Simulation summary

HSE06 ΔSCF on r2SCAN+rVV10 geometries run on fluorinated monoclinic HfO2(-111) with a surface F density of 18.3 × 10¹⁴ cm⁻², surface Hf atom (bonded to 3 O and 4 F, and to O of the adsorbate; 2.2 Å below the adsorbate-free surface's top heavy atom) beside intact adsorbed W(CO)6, coverage 0.76 per nm² (remark: its lab check passed, but had no case like this; the surface is metastable, as it has a lower form; a bond of the surface opens; less sure, as electrons probably drifted into a level that the hole pulls down; less sure for a transition metal in a compound) finished: Hf 4f7/2 CLS relative to the substrate component = 1.00 eV